DFT results

rev-vdW-DF2 run on monoclinic InBiSb₂S₃Te₃ [Pm, monoclinic] finished: median energy of the optical transitions = 1.906 eV
PBEsol run on pyrochlore Bi2Sn2O7 [Fd-3m], -2% uniaxial strain along [110] finished: median energy of the optical transitions = 5.972 eV, energy relative to the unstrained cell = 3.554 meV/atom, uniaxial stress, positive in tension = -4.011 GPa